Computed values

amorphous In-Ga-Zn-O (In:Ga:Zn = 1:2:1), O atom (neighbours Ga at 1.75 Å (which has 3 O), Zn at 1.98 Å (4 O), In at 2.25 Å (6 O); 3.41 Å from the defect) at an O vacancy (charge +2; the missing O was bonded to 2 In and 1 Ga; nearest metals Ga at 2.4 Å, In at 2.4 Å, In at 2.4 Å, Zn at 3.0 Å and In at 3.6 Å), 1 eV line broadening, absolute energy scale set by the measured peak of ZnO / r²SCAN with half a core hole (remark: not checked against measurements; a learned potential made the glass) / peak cross-section of the O K-edge absorption (1st of 4 peaks) 1.09 Mb / peak cross-section of the O K-edge absorption (2nd of 4 peaks) 0.93 Mb / peak cross-section of the O K-edge absorption (3rd of 4 peaks) 0.85 Mb / peak cross-section of the O K-edge absorption (4th of 4 peaks) 0.43 Mb
α-cristobalite SiO₂(101) surface with 4.9 Si-CH₃ groups per nm², F atom (in CHF2; bonded to C; one of 2 alike) of reacted CF2 (turned into CHF2 (with H from the slab, on C)), coverage = 0.61/nm2 / HSE06 ΔSCF on r²SCAN+rVV10 geometries (remark: not checked against measurements; other products may be lower) / core-level F 1s binding-energy shift (relative to F bonded to C in gaseous CF2) -3.63 eV
gaseous Mn(CO)2(PF3), name: dicarbonyl(trifluorophosphine)manganese / ωB97M-V//ωB97X-D3(BJ) (remark: not checked against measurements; a ground state's spin is unsure; spin-contaminated) / adiabatic electron affinity 1.39 eV
amorphous In-Ga-Zn-O (In:Ga:Zn = 3:2:1), In atom (bonded to 5 O; to 6 O without the defect; 2.60 Å from the defect) at interstitial H (charge -1; as a hydroxyl; nearest metals Ga at 2.4 Å, Ga at 2.5 Å, In at 2.6 Å, In at 2.9 Å and Ga at 3.3 Å) / DFT (r2SCAN) (remark: such values missed their lab check, which had only other elements; a learned potential made the glass; metals trap two of the electrons, and in HSE06 such forms are almost never as stable as charge +1) / quadrupole coupling C_Q of ¹¹⁵In -262 MHz / field-gradient asymmetry η 0.81
Cu at the Ir/TaN coincidence phase boundary, (111) plane of Ir against the N-terminated (0001) plane of WC-type TaN, areal solute density 1/1.02 nm⁻², commensurate 16:13 surface cells, θ = 13.9°, ε(TaN) = 2.7%, 2.7% / DFT (r2SCAN) (remark: not checked against measurements; an idealized interface, with no sites tried inside the TaN; the fracture surfaces are metastable) / free-surface segregation energy from a substitutional site in bulk Ir (negative if bound) (solute on the TaN fracture surface) 0.12 eV
amorphous InGaZnO₄ with a low mass density of 5.53 g cm⁻³, O vacancy holding one H (charge 0; as H on metal; the missing O was bonded to 1 Ga and 2 Zn; nearest metals Zn at 1.6 Å, Zn at 1.8 Å, Ga at 2.2 Å, Zn at 3.3 Å and Ga at 3.3 Å) / DFT (r2SCAN) (remark: not checked against measurements; a learned potential made the glass; this form is never the stable one in HSE06) / standard deviation of the whole ESR pattern from In, Ga and H hyperfine splittings 129.3 mT / standard deviation of the whole ESR pattern from In, Ga and H hyperfine splittings (without the nucleus that adds most) 7.2 mT / participation ratio of the spin (as a share of a cell of about 170 atoms) 0.026
BCl₃ adsorbed on the clean Re(0001) surface, coverage 0.95 per nm², reacted: split into BCl2 (on Re) and Cl (on Re), 1 B-Cl bond opened / r²SCAN+rVV10 (remark: this method missed its lab check; other products may be lower) / reactive adsorption energy from the gas (negative if exothermic) -2.66 eV
Ti substituting for Sc at the coincidence interface of Al₃Sc(111) with Si-terminated 3C-SiC(111), areal solute density 1/1.16 nm⁻², commensurate 4:13 surface cells, θ = 13.9°, ε(SiC) = 4.1%, 4.1% / DFT (PBEsol) (remark: not checked against measurements; an idealized interface, with no sites tried inside the SiC) / segregation energy from a substitutional site in bulk Al3Sc (negative if bound) (most stable site) -0.79 eV
amorphous GaZnO_x (Ga/Zn = 2/1), Ga atom (bonded to 4 O; 3.06 Å from the defect) at an O vacancy (charge 0; the missing O was bonded to 2 Ga and 1 Zn; nearest metals Ga at 1.4 Å, Ga at 1.7 Å, Zn at 2.3 Å, Ga at 3.1 Å and Ga at 3.1 Å) / LAK on r²SCAN geometries (remark: such values missed their lab check; a learned potential made the glass) / quadrupole coupling C_Q of ⁷¹Ga 8.2 MHz
initially unpassivated GaAs(110) with bromine adsorbed to an areal density of 3.0 atoms/nm², surface area of 1.35 nm² per cell / r²SCAN+rVV10 (remark: a rebuilt layer, which a real surface needn't reach) / mean Bader charge before the modification (lifted surface Ga bonded to 2 Br of the added atoms) 0.68 e / mean Bader charge after the modification (lifted surface Ga bonded to 2 Br of the added atoms) 1.00 e / mean length of the intact back bonds to As before the modification (lifted surface Ga bonded to 2 Br of the added atoms) 2.417 Å / mean length of the intact back bonds to As after the modification (lifted surface Ga bonded to 2 Br of the added atoms) 2.478 Å
cyclo[C(CH₂CH₃)CH₂CH₂CH₂CH₂]* → cyclo[C(CH₂CH₃)CH₂CH₂CH₂CH]* + H* on Al/Ru-terminated RuAl(110) / rev-vdW-DF2 (remark: not checked against measurements) / reaction energy (each species adsorbed separately) -0.71 eV
gaseous PH2SiH3 / ωB97X-D3(BJ) / dipole moment 0.73 D
non-crystalline Ga₂O₃, O atom (bonded to 3 Ga; 3.06 Å from the defect) at an O vacancy holding one H (charge -1; as H on metal; the missing O was bonded to 3 Ga; nearest metals Ga at 1.4 Å, Ga at 1.7 Å, Ga at 2.1 Å, Ga at 3.1 Å and Ga at 3.5 Å) / LAK on r²SCAN geometries (remark: such values missed their lab check; a learned potential made the glass; metals trap two of the electrons) / quadrupole coupling C_Q of ¹⁷O 4.98 MHz
GaN(0001) (initially 0.75 ML NH₂ + 0.25 ML NH₃ filling the Ga top sites) with 1.0 Br atoms per nm² in place of NH₂, surface area of 1.05 nm² per cell / r²SCAN+rVV10 (remark: the polar slab has an unscreened field) / shift of the vacuum level from the unmodified surface (against the potential deep in the slab) 0.35 eV
surface step H₂* + I* → HI* + H* on the mixed Al/Sc-terminated Al₃Sc(111) surface carrying 6.0 preadsorbed I per nm², in-plane cell area 1.16 nm² / r²SCAN+rVV10//rev-vdW-DF2 (remark: not checked against measurements) / reaction energy (each species adsorbed separately) 0.66 eV
a Ge dangling bond (backed by three O) near the interface of nitrided GeO2 on Ge(001), 5.1 Å into the amorphous GeO2 from interface 1, total charge 0, reaction: Ge• + HCl → Ge-Cl + H / HISS (remark: one path at one site in one model; the released atom ends up bonded, not free; not checked against measurements) / energy of the initial state relative to the neutral dangling bond alone and HCl in the gas 0.45 eV / energy of the transition state relative to the neutral dangling bond alone and HCl in the gas 1.37 eV / energy of the final state relative to the neutral dangling bond alone and HCl in the gas 0.06 eV
Bi-substituted SrZrO₃ perovskite (2 Bi replacing Sr, 1 Sr vacancy, 8-f.u. cell), configuration: lowest-energy found, stress: none, space group: Pm, axes: pseudocubic (a ≤ b ≤ c) / PBEsol on r²SCAN+rVV10 geometries (remark: not checked against measurements) / mean Born effective charge of Zr along a 5.92 e / mean Born effective charge of Zr along b 5.83 e / mean Born effective charge of Zr along c 5.73 e / mean Born effective charge of O along a -2.92 e / mean Born effective charge of O along b -2.76 e / mean Born effective charge of O along c -2.81 e
Ta₂N (P3̄1m), vacancy-mediated migration of Sb, replacing tantalum, with a tantalum-site vacancy as its partner / DFT (r2SCAN) (remark: not checked against measurements; activation energies built on it missed their lab check) / migration barrier (within the (001) plane) 4.38 eV / upper bound on the migration barrier (in all three dimensions) 4.57 eV / top of the highest hop in which the guest moves (above the lowest guest-vacancy pair) 4.13 eV
2H-MoSe₂, Mo-site Au / DD-RSH-CAM (remark: spin-orbit coupling matters here, and is left out; less sure for a partly filled d or f shell) / transition level above valence band (+1/0) 0.24 eV / transition level below conduction band (+1/0) 1.15 eV / transition level above valence band (0/-1) 0.59 eV / transition level below conduction band (0/-1) 0.79 eV
polar Pca2₁ HfO₂ with cation-site fractions of 3.12% Ca and 6.25% Ta, zero external stress, random alloy modelled by one Hf₂₉Ta₂CaO₆₄ SQS / HSE06 on r²SCAN+rVV10 geometries (remark: not checked against measurements) / computed band gap (counting any defect levels) 5.3 eV
the aqueous oxidation of the Si-Ge bond of Si(OH)2-Ge on an edge of a ten-atom cage cut from silicon and capped with H, as on a (100) face, with Si elsewhere (a cluster model of SiGe) by peracetic acid, 3 further explicit waters, etchant at 1 mol/L, multistep oxidation / LC-ωPBE-D3(BJ)/SMD//B3LYP-D4 (remark: this method missed its lab check; the change with temperature is unreliable; ωB97M-V's barriers for Ge and SiGe are far above those from measured etch rates) / log10 of the Eyring rate per bond in s⁻¹ (80 °C, 1 mol/L of etchant) -1.7
amorphous InZnO_x (In/Zn = 1/2), O atom (bonded to 1 In and 2 Zn; to 2 In and 2 Zn without the defect; 1.74 Å from the defect) at interstitial H (charge -1; as a hydroxyl; nearest metals Zn at 2.3 Å, Zn at 2.4 Å, In at 2.8 Å, Zn at 3.0 Å and In at 3.0 Å) / LAK on r²SCAN geometries (remark: such values missed their lab check; a learned potential made the glass; it may ionize in a larger cell; metals trap two of the electrons, and in HSE06 such forms are almost never as stable as charge +1) / quadrupole coupling C_Q of ¹⁷O -1.54 MHz
zincblende ZnS (F4̄3m), Zn-site Ag adjacent to H at an interstitial site, charge 0, C3v symmetry, local vibrational mode: the highest of 4, mainly a stretch of S-H / RPBE at r²SCAN's lattice / harmonic wavenumber (64-site cell, one k-point) 2298 cm-1
4H-SiC, Si-site Ru, 4H polytype, silicon h site, +1 charge state with 1 unpaired spin / DFT (r2SCAN) (remark: rough, as its electronic state depends on the k-points; sensitive to a small gap between the defect's levels) / on-site force constant of Ru (softest direction) 19.7 eV/Å² / on-site force constant of Ru (intermediate direction) 20.2 eV/Å² / on-site force constant of Ru (stiffest direction) 28.4 eV/Å²